Computed values

α-quartz SiO2 (space group P3221), C on O's site next to Ga on Si's site, charge 0, spin 1/2, about C1 symmetry, nucleus: C with 1 O at 1.38 Å, 1 Si at 1.83 Å and 1 Ga at 1.89 Å, part of the defect and with the most spin by r2SCAN on HSE06 geometries → net unpaired spin inside the atomic Voronoi polyhedron 0.762 electrons
S at the Σ9 (221)[1-10] symmetric tilt grain boundary in bcc Mo, one solute atom per 0.89 nm² by RPBE (remark: only its sign in r2SCAN was checked against measurements) → change in ideal work of separation per segregant atom, Rice-Wang thermodynamic model, segregant remaining at its as-fractured site (negative if embrittling) -1.85 eV
InGaZnO4 (amorphous, 6.9 surface OH per nm²), N atom (bonded to 2 C and Ti; accepting an H bond from O; one of 3 alike) of intact adsorbed Ti(NMe2)4, coverage 0.86 per nm² by PBEsol ΔSCF on r2SCAN+rVV10 geometries (remark: not checked against measurements; one small patch, and a learned potential made the glass; the surface is metastable, as it has a lower form) → N 1s core-level shift with respect to N bound to 2 C and Ti in gaseous Ti(NMe2)4 -0.38 eV
the 180° domain wall on (010) in polar orthorhombic (Pca21) HfO2, with the tetragonal pattern reversed and the polar layers shifted by half a cell, at +1% biaxial strain across the polar axis by LDA on r2SCAN+rVV10 geometries (remark: not checked against measurements) → domain-wall energy 417.6 mJ/m², rigid-wall hopping barrier for one step, O staying in its cation tetrahedron 298.0 mJ/m²
COH adsorbed on the (010) surface of NiSi with mixed Ni/Si termination (lattice parameters b < a < c) by r2SCAN+rVV10//rev-vdW-DF2 (remark: the same calculation in rev-vdW-DF2 missed its lab check) → ΔE_form with CH4, H2O and H2 gases as the energy reference 1.88 eV
Si-I, point defect Ge_i, net spin 1 μB at charge +1 and 0 μB at charge 0, in a metastable form at charge 0 by DD-r2SCAN (remark: one charge is never the lowest (negative U); such values missed their lab check) → relaxation energy in charge state +1, from the equilibrium geometry of charge state 0 0.49 eV
Si0.5Ge0.5(100)-(2×1) slab with one H adsorbed on each atom of the surface dimers, reaction Si2H6 → SiH2(SiH3)* + H* (opening one of the surface's Si-Ge bonds), 1.22 nm² cell by r2SCAN+rVV10 (remark: not checked against measurements; one random arrangement of the alloy) → reaction energy from the separated reactants to the adsorbed products -0.39 eV
cleavage of the MoBr(CO)–CO bond in gas-phase MoBr(CO)2 by ωB97M-V//ωB97X-D3(BJ) (remark: not checked against measurements; a ground state's spin is unsure) → bond cleavage energy at 0 K 1.17 eV